formula	space group	case	method	remark	magnetic moment per atom [μB per atom]
CaCo2O3	Cmmm	-	r2SCAN	-	0.60
Pt3Ni3Zn2	Pmmm	-	mBEEF	-	0.34
Ni9Co2Fe	P4/mmm	at a pressure of 4 GPa	PBEsol	-	0.95
VPtAl	P63/mmc	on the lattice of MnPtAl	LAK	-	0.78
ZnIr2Fe	P4/mmm	biaxially strained by +3% in the (001) plane	optB88-vdW	-	0.00
Fe2AsTe	P6_3/mmc	-	r2SCAN	doubtful: it relaxed to a cell whose proportions differ from the given one's by over 8%	1.56
InNi2Cr	Pm-3m	-	r2SCAN	-	0.71
VPtS3Se	P3m1	spins alternating (0001) planes	r2SCAN+D3(BJ)	-	0.00
Co2Pt3Ni2	I4mm	-1.2% uniaxial strain along [110]	HSE06	doubtful: the cell isn't fully relaxed	1.03
AlZnRh2Fe2Ti2	P-4m2	-	PBEsol	-	0.04
HgMn3S2Te2	Cm	on the lattice of HgZn3S2Te2	r2SCAN	-	1.85
Mn5Ir4	I4/mmm	at 3 GPa	r2SCAN	not the ground state	1.48